Computed values

Compound & Space group & Theory & net magnetic moment μ [μ_B/atom] \\
\hline
Na2HfO3 & C2/m & r2SCAN meta-GGA & 0.00 \\